Computed values

With GGA-PBEsol, we obtain for Rh2Co (Cm) (ferromagnetic alignment) a max. atomic spin moment ms of 1.853 μB, an average DOS within approximately ±0.4 eV of the Fermi level of 1.339 states/eV per atom and a spin polarisation of the electronic states near the Fermi level of -0.81 %.

Calculations on PdSiSe3 (C2/m) with rev-vdW-DF2 yield a directional harmonic mean hole mass ⟨1/mh*⟩⁻¹ of 1.361 m_0.

Calculations on YPt2Ni (P4/mmm) with PBEsol+DMFT yield a largest local d moment surviving at long times in the paramagnet of 0.352 μB, a largest instantaneous d-electron local moment of 1.009 μB and a quasiparticle mass renormalization of 1.827.

Calculations on RbYbSe2 (R-3m) (under biaxial strain of -0.5% in the (0001) plane) with HSE (remark: 4f levels left out) yield a theoretical lowest direct band-gap energy E_dir of 3.568 eV, a strain-induced change in total energy of 0.396 meV/atom and an average in-plane stress (tensile positive) of -0.443 GPa.

Calculations on MgZn2Cl6 (C2/m) with DFT-LDA yield a CBM effective mass of 0.39 m_0.

With MS-PBEl, we obtain for wolframite-type MnMoO4 (under biaxial strain of -0.75% in the (001) plane) a max. atomic spin moment ms of 4.397 μB, a strain-induced change in total energy of 0.854 meV/atom and an average in-plane stress (tensile positive) of -0.889 GPa.

Calculations on La2AsN (Imma) with r²SCAN yield a ΔE vs. P4/mmm order of -112.3 meV/atom.

Calculations on Ba2PtCoSb2 (P-6m2) with optB86b-vdW+SOC yield an average DOS within approximately ±0.2 eV of the Fermi level of 1.087 states/eV per atom, a max. atomic spin moment ms of 1.297 μB and a largest absolute orbital contribution to an atom's magnetic moment of 0.219 μB.

Calculations on Na4BaAs2 (R-3m) (+3% biaxial strain in the (10-10) plane) with GGA-PBEsol yield a CBM effective mass of 0.06 m_0.

With DFT-LDA, we obtain for TiFeCoIn (F-43m) an enthalpy of formation of -0.30 eV atom⁻¹.

Calculations on Cu2SnP2 (I-42d) with mBEEF (remark: doubtful: it includes the strain energy of another functional's geometry) yield an enthalpy of formation of 0.08 eV atom⁻¹.

Calculations on LaPtAl (C2/m) (with the lattice vectors of LaNiAl) with r²SCAN+rVV10 yield an average DOS within approximately ±0.2 eV of the Fermi level of 0.438 states/eV per atom.

Calculations on ordered Ir2Si0.5Ge0.5 (Pmn2_1) with GGA-PBEsol yield an average DOS within approximately ±0.4 eV of the Fermi level of 0.514 states/eV per atom.

With r²SCAN, we obtain for MoWN2 (P-6m2) (at 10 GPa) a theoretical electronic band gap of 0.00 eV.

Calculations on Pb4CaTe5 (R-3m) with GGA-PBEsol yield a CBM effective mass of 0.15 m_0.

Calculations on Mg2C3 (Pnnm) (at 12 GPa) with GGA-PBEsol yield a directional harmonic mean hole mass ⟨1/mh*⟩⁻¹ of 1.159 m_0 and a median of the optical transition energies of 4.745 eV.